magnesium zinc oxide (Mg2Zn3O5) in R3m, arsenic replacing oxygen (site 3 of 5), 1 out of 20; r²SCAN; ΔE_sub 5.51 eV